DFT results

a learned potential, on slabs that it relaxed and DFT didn't predicts that KAlHfSiN4 (space group P21/m) has an average surface energy of the equilibrium crystal shape from slabs relaxed with a machine-learned potential rather than DFT of 1.10 J m-2, a fractional contribution of the dominant facet family to the Wulff surface area, using MLFF-relaxed rather than DFT-relaxed slabs of 34 %, a flatness of the equilibrium crystal shape from slabs relaxed with a machine-learning potential rather than DFT of 1.5, a Wulff shape elongation (MLIP-relaxed slabs, no DFT relaxation) of 1.12 and a sphericity Ψ of the Wulff construction from slabs optimized with a machine-learned interatomic potential and not with DFT of 0.84.
a learned potential, on slabs that it relaxed and DFT didn't gives CaPt6Hg3B2 (space group P6/mmm) (face: (0 0 1)) an average surface energy of the equilibrium crystal shape from slabs relaxed with a machine-learned potential rather than DFT of 1.52 J m-2, a fractional contribution of the dominant facet family to the Wulff surface area, using MLFF-relaxed rather than DFT-relaxed slabs of 31 %, a flatness of the equilibrium crystal shape from slabs relaxed with a machine-learning potential rather than DFT of 1.07, a Wulff shape elongation (MLIP-relaxed slabs, no DFT relaxation) of 1, a sphericity Ψ of the Wulff construction from slabs optimized with a machine-learned interatomic potential and not with DFT of 0.97 and a Wulff area fraction of {001} from slabs relaxed with a machine-learned potential and not with DFT of 18 %.
a learned potential, on slabs that it relaxed and DFT didn't gives Fe2GeO5 (space group Pnma) an average surface energy of the equilibrium crystal shape from slabs relaxed with a machine-learned potential rather than DFT of 1.01 J m-2, a fractional contribution of the dominant facet family to the Wulff surface area, using MLFF-relaxed rather than DFT-relaxed slabs of 33 %, a flatness of the equilibrium crystal shape from slabs relaxed with a machine-learning potential rather than DFT of 1.31, a Wulff shape elongation (MLIP-relaxed slabs, no DFT relaxation) of 1.31 and a sphericity Ψ of the Wulff construction from slabs optimized with a machine-learned interatomic potential and not with DFT of 0.85.
a learned potential, on slabs that it relaxed and DFT didn't gives LaPtGa (space group Pnma) an average surface energy of the equilibrium crystal shape from slabs relaxed with a machine-learned potential rather than DFT of 1.31 J m-2, a fractional contribution of the dominant facet family to the Wulff surface area, using MLFF-relaxed rather than DFT-relaxed slabs of 33 %, a flatness of the equilibrium crystal shape from slabs relaxed with a machine-learning potential rather than DFT of 1.15, a Wulff shape elongation (MLIP-relaxed slabs, no DFT relaxation) of 1.07 and a sphericity Ψ of the Wulff construction from slabs optimized with a machine-learned interatomic potential and not with DFT of 0.95.
a learned potential, on slabs that it relaxed and DFT didn't gives Ca5Bi3 (space group P6_3/mcm) (face: (0 0 1)) an average surface energy of the equilibrium crystal shape from slabs relaxed with a machine-learned potential rather than DFT of 0.67 J m-2, a fractional contribution of the dominant facet family to the Wulff surface area, using MLFF-relaxed rather than DFT-relaxed slabs of 38 %, a flatness of the equilibrium crystal shape from slabs relaxed with a machine-learning potential rather than DFT of 1.41, a Wulff shape elongation (MLIP-relaxed slabs, no DFT relaxation) of 1, a sphericity Ψ of the Wulff construction from slabs optimized with a machine-learned interatomic potential and not with DFT of 0.95 and a Wulff area fraction of {001} from slabs relaxed with a machine-learned potential and not with DFT of 5 %.
a learned potential, on slabs that it relaxed and DFT didn't predicts that NaCa3MgRu2Si2 (space group P4/nmm) has an average surface energy of the equilibrium crystal shape from slabs relaxed with a machine-learned potential rather than DFT of 0.52 J m-2, a fractional contribution of the dominant facet family to the Wulff surface area, using MLFF-relaxed rather than DFT-relaxed slabs of 69 %, a flatness of the equilibrium crystal shape from slabs relaxed with a machine-learning potential rather than DFT of 4.25, a Wulff shape elongation (MLIP-relaxed slabs, no DFT relaxation) of 1 and a sphericity Ψ of the Wulff construction from slabs optimized with a machine-learned interatomic potential and not with DFT of 0.66.
a learned potential, on slabs that it relaxed and DFT didn't predicts that SrRh3O6 (space group C2/m) (face: (1 5 0)) has an average surface energy of the equilibrium crystal shape from slabs relaxed with a machine-learned potential rather than DFT of 1.04 J m-2, a fractional contribution of the dominant facet family to the Wulff surface area, using MLFF-relaxed rather than DFT-relaxed slabs of 53 %, a flatness of the equilibrium crystal shape from slabs relaxed with a machine-learning potential rather than DFT of 2.49, a Wulff shape elongation (MLIP-relaxed slabs, no DFT relaxation) of 1.02 and a sphericity Ψ of the Wulff construction from slabs optimized with a machine-learned interatomic potential and not with DFT of 0.80.
a learned potential, on slabs that it relaxed and DFT didn't predicts that RbY5Te14 (space group P2_1/m) has an average surface energy of the equilibrium crystal shape from slabs relaxed with a machine-learned potential rather than DFT of 0.36 J m-2, a fractional contribution of the dominant facet family to the Wulff surface area, using MLFF-relaxed rather than DFT-relaxed slabs of 52 %, a flatness of the equilibrium crystal shape from slabs relaxed with a machine-learning potential rather than DFT of 2.36, a Wulff shape elongation (MLIP-relaxed slabs, no DFT relaxation) of 1.02 and a sphericity Ψ of the Wulff construction from slabs optimized with a machine-learned interatomic potential and not with DFT of 0.81.
a learned potential, on slabs that it relaxed and DFT didn't predicts that LiGaGe3P4 (space group P2_1/m) has an average surface energy of the equilibrium crystal shape from slabs relaxed with a machine-learned potential rather than DFT of 0.44 J m-2, a fractional contribution of the dominant facet family to the Wulff surface area, using MLFF-relaxed rather than DFT-relaxed slabs of 44 %, a flatness of the equilibrium crystal shape from slabs relaxed with a machine-learning potential rather than DFT of 1.64, a Wulff shape elongation (MLIP-relaxed slabs, no DFT relaxation) of 1.4 and a sphericity Ψ of the Wulff construction from slabs optimized with a machine-learned interatomic potential and not with DFT of 0.79.
a learned potential, on slabs that it relaxed and DFT didn't predicts that CsIrGa4Sb2 (space group P4/mmm) (face: (0 0 1)) has an average surface energy of the equilibrium crystal shape from slabs relaxed with a machine-learned potential rather than DFT of 0.58 J m-2, a fractional contribution of the dominant facet family to the Wulff surface area, using MLFF-relaxed rather than DFT-relaxed slabs of 36 %, a flatness of the equilibrium crystal shape from slabs relaxed with a machine-learning potential rather than DFT of 1.92, a Wulff shape elongation (MLIP-relaxed slabs, no DFT relaxation) of 1, a sphericity Ψ of the Wulff construction from slabs optimized with a machine-learned interatomic potential and not with DFT of 0.88 and a Wulff area fraction of {001} from slabs relaxed with a machine-learned potential and not with DFT of 36 %.
a learned potential, on slabs that it relaxed and DFT didn't gives Ni7Te (space group I4/m) an average surface energy of the equilibrium crystal shape from slabs relaxed with a machine-learned potential rather than DFT of 1.52 J m-2, a fractional contribution of the dominant facet family to the Wulff surface area, using MLFF-relaxed rather than DFT-relaxed slabs of 49 %, a flatness of the equilibrium crystal shape from slabs relaxed with a machine-learning potential rather than DFT of 1, a Wulff shape elongation (MLIP-relaxed slabs, no DFT relaxation) of 1.38 and a sphericity Ψ of the Wulff construction from slabs optimized with a machine-learned interatomic potential and not with DFT of 0.92.
a learned potential, on slabs that it relaxed and DFT didn't predicts that CaTi4Sn3O12 (space group P2_1/m) has an average surface energy of the equilibrium crystal shape from slabs relaxed with a machine-learned potential rather than DFT of 0.58 J m-2, a fractional contribution of the dominant facet family to the Wulff surface area, using MLFF-relaxed rather than DFT-relaxed slabs of 32 %, a flatness of the equilibrium crystal shape from slabs relaxed with a machine-learning potential rather than DFT of 1.57, a Wulff shape elongation (MLIP-relaxed slabs, no DFT relaxation) of 1.4 and a sphericity Ψ of the Wulff construction from slabs optimized with a machine-learned interatomic potential and not with DFT of 0.86.
a learned potential, on slabs that it relaxed and DFT didn't gives SrLaCrGeO6 (space group F-43m) an average surface energy of the equilibrium crystal shape from slabs relaxed with a machine-learned potential rather than DFT of 1.67 J m-2, a fractional contribution of the dominant facet family to the Wulff surface area, using MLFF-relaxed rather than DFT-relaxed slabs of 47 %, a flatness of the equilibrium crystal shape from slabs relaxed with a machine-learning potential rather than DFT of 1, a Wulff shape elongation (MLIP-relaxed slabs, no DFT relaxation) of 1 and a sphericity Ψ of the Wulff construction from slabs optimized with a machine-learned interatomic potential and not with DFT of 0.98.
a learned potential, on slabs that it relaxed and DFT didn't predicts that B-Nb2O5 has an average surface energy of the equilibrium crystal shape from slabs relaxed with a machine-learned potential rather than DFT of 1.12 J m-2, a fractional contribution of the dominant facet family to the Wulff surface area, using MLFF-relaxed rather than DFT-relaxed slabs of 26 %, a flatness of the equilibrium crystal shape from slabs relaxed with a machine-learning potential rather than DFT of 1.06, a Wulff shape elongation (MLIP-relaxed slabs, no DFT relaxation) of 1.32 and a sphericity Ψ of the Wulff construction from slabs optimized with a machine-learned interatomic potential and not with DFT of 0.93.
a learned potential, on slabs that it relaxed and DFT didn't predicts that SrSi(BO3)2 (space group Ibam) has an average surface energy of the equilibrium crystal shape from slabs relaxed with a machine-learned potential rather than DFT of 0.48 J m-2, a fractional contribution of the dominant facet family to the Wulff surface area, using MLFF-relaxed rather than DFT-relaxed slabs of 49 %, a flatness of the equilibrium crystal shape from slabs relaxed with a machine-learning potential rather than DFT of 1.67, a Wulff shape elongation (MLIP-relaxed slabs, no DFT relaxation) of 1.15 and a sphericity Ψ of the Wulff construction from slabs optimized with a machine-learned interatomic potential and not with DFT of 0.80.
a learned potential, on slabs that it relaxed and DFT didn't predicts that Mn4Ni9Hg6 (space group P4/m) has an average surface energy of the equilibrium crystal shape from slabs relaxed with a machine-learned potential rather than DFT of 1.45 J m-2, a fractional contribution of the dominant facet family to the Wulff surface area, using MLFF-relaxed rather than DFT-relaxed slabs of 33 %, a flatness of the equilibrium crystal shape from slabs relaxed with a machine-learning potential rather than DFT of 1, a Wulff shape elongation (MLIP-relaxed slabs, no DFT relaxation) of 1.16 and a sphericity Ψ of the Wulff construction from slabs optimized with a machine-learned interatomic potential and not with DFT of 0.94.
a learned potential, on slabs that it relaxed and DFT didn't predicts that Sc3BiN (space group Cmcm) has an average surface energy of the equilibrium crystal shape from slabs relaxed with a machine-learned potential rather than DFT of 1.09 J m-2, a fractional contribution of the dominant facet family to the Wulff surface area, using MLFF-relaxed rather than DFT-relaxed slabs of 44 %, a flatness of the equilibrium crystal shape from slabs relaxed with a machine-learning potential rather than DFT of 1.75, a Wulff shape elongation (MLIP-relaxed slabs, no DFT relaxation) of 1.01 and a sphericity Ψ of the Wulff construction from slabs optimized with a machine-learned interatomic potential and not with DFT of 0.86.
a learned potential, on slabs that it relaxed and DFT didn't gives Ba3IrO6 (space group P2_1/c) an average surface energy of the equilibrium crystal shape from slabs relaxed with a machine-learned potential rather than DFT of 0.91 J m-2, a fractional contribution of the dominant facet family to the Wulff surface area, using MLFF-relaxed rather than DFT-relaxed slabs of 37 %, a flatness of the equilibrium crystal shape from slabs relaxed with a machine-learning potential rather than DFT of 1.11, a Wulff shape elongation (MLIP-relaxed slabs, no DFT relaxation) of 1.05 and a sphericity Ψ of the Wulff construction from slabs optimized with a machine-learned interatomic potential and not with DFT of 0.93.
a learned potential, on slabs that it relaxed and DFT didn't predicts that K3NaIr8Zn4Ge8 (space group P4mm) has an average surface energy of the equilibrium crystal shape from slabs relaxed with a machine-learned potential rather than DFT of 0.38 J m-2, a fractional contribution of the dominant facet family to the Wulff surface area, using MLFF-relaxed rather than DFT-relaxed slabs of 78 %, a flatness of the equilibrium crystal shape from slabs relaxed with a machine-learning potential rather than DFT of 7.83, a Wulff shape elongation (MLIP-relaxed slabs, no DFT relaxation) of 1 and a sphericity Ψ of the Wulff construction from slabs optimized with a machine-learned interatomic potential and not with DFT of 0.50.
a learned potential, on slabs that it relaxed and DFT didn't gives La3NdSi4O5N6 (space group P2_13) an average surface energy of the equilibrium crystal shape from slabs relaxed with a machine-learned potential rather than DFT of 1.76 J m-2, a fractional contribution of the dominant facet family to the Wulff surface area, using MLFF-relaxed rather than DFT-relaxed slabs of 57 %, a flatness of the equilibrium crystal shape from slabs relaxed with a machine-learning potential rather than DFT of 1, a Wulff shape elongation (MLIP-relaxed slabs, no DFT relaxation) of 1 and a sphericity Ψ of the Wulff construction from slabs optimized with a machine-learned interatomic potential and not with DFT of 0.96.
a learned potential, on slabs that it relaxed and DFT didn't gives Pd6S (space group P-3m1) an average surface energy of the equilibrium crystal shape from slabs relaxed with a machine-learned potential rather than DFT of 1.16 J m-2, a fractional contribution of the dominant facet family to the Wulff surface area, using MLFF-relaxed rather than DFT-relaxed slabs of 32 %, a flatness of the equilibrium crystal shape from slabs relaxed with a machine-learning potential rather than DFT of 1.55, a Wulff shape elongation (MLIP-relaxed slabs, no DFT relaxation) of 1 and a sphericity Ψ of the Wulff construction from slabs optimized with a machine-learned interatomic potential and not with DFT of 0.91.
a learned potential, on slabs that it relaxed and DFT didn't predicts that AlVO4 (space group I-43d) has an average surface energy of the equilibrium crystal shape from slabs relaxed with a machine-learned potential rather than DFT of 0.89 J m-2, a fractional contribution of the dominant facet family to the Wulff surface area, using MLFF-relaxed rather than DFT-relaxed slabs of 53 %, a flatness of the equilibrium crystal shape from slabs relaxed with a machine-learning potential rather than DFT of 1, a Wulff shape elongation (MLIP-relaxed slabs, no DFT relaxation) of 1 and a sphericity Ψ of the Wulff construction from slabs optimized with a machine-learned interatomic potential and not with DFT of 0.95.
a learned potential, on slabs that it relaxed and DFT didn't gives Ta7Al (space group Im-3m) an average surface energy of the equilibrium crystal shape from slabs relaxed with a machine-learned potential rather than DFT of 2.88 J m-2, a fractional contribution of the dominant facet family to the Wulff surface area, using MLFF-relaxed rather than DFT-relaxed slabs of 52 %, a flatness of the equilibrium crystal shape from slabs relaxed with a machine-learning potential rather than DFT of 1, a Wulff shape elongation (MLIP-relaxed slabs, no DFT relaxation) of 1 and a sphericity Ψ of the Wulff construction from slabs optimized with a machine-learned interatomic potential and not with DFT of 0.97.
a learned potential, on slabs that it relaxed and DFT didn't gives PbS (space group R-3m) an average surface energy of the equilibrium crystal shape from slabs relaxed with a machine-learned potential rather than DFT of 0.42 J m-2, a fractional contribution of the dominant facet family to the Wulff surface area, using MLFF-relaxed rather than DFT-relaxed slabs of 27 %, a flatness of the equilibrium crystal shape from slabs relaxed with a machine-learning potential rather than DFT of 1, a Wulff shape elongation (MLIP-relaxed slabs, no DFT relaxation) of 1.02 and a sphericity Ψ of the Wulff construction from slabs optimized with a machine-learned interatomic potential and not with DFT of 0.96.